The Sn_Si–Au_Si pair in diamond cubic silicon (charge +1, spin 1, about C3v symmetry, nucleus: Au with 3 Si at 2.42 Å and 1 Sn at 2.70 Å, part of the defect and with the most spin) was studied in r²SCAN on HSE06 geometries (remark: transition-metal guests' couplings missed their lab check; the ground state is unsure; the orbital term is left out, and may be large), where its A_iso(¹⁹⁷Au) equals -36.6 MHz and its ¹⁹⁷Au hyperfine anisotropy parameter (A∥ − a_iso)/2 equals -9.61 MHz.